When randomly placed Ti atoms on Al sites in Al2Ti (Cmmm) (6.2 per 100 lattice sites, or 9% of the Al sites) is calculated with DFT (PBEsol), the d$_{min}$(Ti–Ti) is 2.68 Å, the minimum Ti–Al nearest-neighbor distance is 2.69 Å and the d$_{min}$(Al–Al) is 2.69 Å.
When randomly distributed Ti vacancies in titanium(IV) carbide (Fm$\bar{3}$m) (concentration 6% on the titanium sublattice, 2.9 per 100 sites overall) is calculated with DFT (PBEsol), the d$_{min}$(Ti–Ti) is 2.97 Å, the minimum Ti–C nearest-neighbor distance is 2.06 Å and the d$_{min}$(C–C) is 2.92 Å.
When Ti randomly substituted for Ta in tantalum heminitride (P$\bar{3}$m1) (concentration 5% on the tantalum sublattice, 3.0 per 100 sites overall) is calculated with DFT (PBEsol), the d$_{min}$(Ti–Ti) is 2.94 Å, the minimum Ti–N nearest-neighbor distance is 2.09 Å, the minimum Ti–Ta nearest-neighbor distance is 2.96 Å, the d$_{min}$(N–N) is 2.98 Å, the minimum N–Ta nearest-neighbor distance is 2.14 Å and the d$_{min}$(Ta–Ta) is 2.92 Å.
When randomly placed Al vacancies in Al3Ti (I4/mmm) (D022 structure, 12.0 per 100 lattice sites, or 16% of the Al sites) is calculated with DFT (PBEsol) (remark: the lattice partly rebuilt itself on relaxing; a cell changed shape, which a film might not allow; not fully relaxed), the d$_{min}$(Ti–Ti) is 2.54 Å, the minimum Ti–Al nearest-neighbor distance is 2.54 Å and the d$_{min}$(Al–Al) is 2.46 Å.
We ran DFT (PBEsol) on randomly distributed Ti vacancies in titanium monosilicide (Pnma) (concentration 6% on the titanium sublattice, 3.1 per 100 sites overall) and found that its d$_{min}$(Ti–Ti) is 3.09 Å, its minimum Ti–Si nearest-neighbor distance is 2.50 Å and its d$_{min}$(Si–Si) is 2.34 Å.
When randomly placed Ti vacancies in TiN (Fm-3m) (2.9 per 100 lattice sites, or 6% of the Ti sites) is calculated with DFT (PBEsol), the d$_{min}$(Ti–Ti) is 2.81 Å, the minimum Ti–N nearest-neighbor distance is 1.95 Å and the d$_{min}$(N–N) is 2.83 Å.
We ran DFT (PBEsol) on site-exchange disorder in titanium disilicide (Cmcm) (long-range atomic order 0.50, ordered limit 1, random limit 0) (remark: the lattice partly rebuilt itself on relaxing; a cell changed shape, which a film might not allow) and found that its d$_{min}$(Ti–Ti) is 2.58 Å, its minimum Ti–Si nearest-neighbor distance is 2.40 Å and its d$_{min}$(Si–Si) is 2.33 Å.